Simulation summary

crystal  case  method  remark  bulk energy of the parent phase with respect to monoclinic P21/c bulk [meV per cation]
a free-standing (001) film of 4 cation layers cut from polar orthorhombic (Pca21) HfO2  polar axis c, in-plane lattice relaxed, with areas as cut, bare, faces named by its polarization as cut  LDA on r2SCAN+rVV10 geometries  not checked against measurements  48.6
substrate-free ZrO2 film 5 cation layers thick, cut parallel to the (011) plane of the non-polar Pbcn crystal  Miller indices referred to a 5.0 × 5.6 × 5.2 Å cell, clean surface  r2SCAN on r2SCAN+rVV10 geometries  not checked against measurements  125.9
a free-standing (110) film of 6 cation layers cut from tetragonal (P42/nmc) Hf0.5Zr0.5O2  indexed on a 3.6 × 3.6 × 5.2 Å cell, Hf and Zr in alternate planes, with 2 H2O taken up on each face per 26 Å² cell  r2SCAN on r2SCAN+rVV10 geometries  not checked against measurements  114.1